When CdAg3KC6N6 (P312) (+0.5% biaxial strain in the (0001) plane) is calculated with MS1, the V/N is 21.0 Å^3/atom.

When CsZn4Sb2As (P4/mmm) is calculated with GGA-PBEsol, the V/N is 25.5 Å^3/atom.

When strontium nickelate (SrNiO3) (P6_3mc) is calculated with PET-OMat-S (machine-learned potential) (remark: without LO-TO splitting), the maximum zone-center phonon frequency (no LO-TO splitting) is 638 1/cm.

When vanadium chromium boride (VCrB2) (Amm2) (+2.25% biaxial strain in the (001) plane) is calculated with DFT-LDA, the electronic density of states near the Fermi level (within about 0.2 eV) is 0.601 states/eV per atom and the ⟨vF⟩ is 3.330 10⁵ m/s.

We ran B1WC on Sb2Se2Te (R3m) (+2.25% shear strain between [11-20] and [1-100]) and found that its theoretical band-gap energy is 0.80 eV.

We ran PET-OMat-S (machine-learned potential) on manganese osmium silicide (MnOsSi2) (P2_1) (remark: without LO-TO splitting) and found that its maximum zone-center phonon frequency (no LO-TO splitting) is 458 1/cm.

When K2TeBr4I2 (C2/m) (-3% biaxial strain in the (010) plane, other dimensions held) is calculated with HSE, the electron effective mass m* is 0.53 m_e.

We ran r²SCAN on cubic Laves phase Pt2Pu and found that its net magnetization is 1.75 μB per atom.